Calculated properties

r2SCAN ΔSCF on r2SCAN+rVV10 geometries predicts that a surface Zr atom (bonded to 6 O, and to N of the adsorbate; 0.9 Å below the adsorbate-free surface's top heavy atom; one of 2 alike) beside intact adsorbed Hf(NMe2)4 on pristine monoclinic ZrO2(-111) (θ = 0.75 nm⁻²) (remark: its lab check passed, but had no case like this; its calibration, in a metal, may not carry over; less sure for a transition metal in a compound) has a core-level Zr 3d5/2 binding energy (from the vacuum level of the adsorbate-free surface, calibrated to one measured line) of 186.44 eV.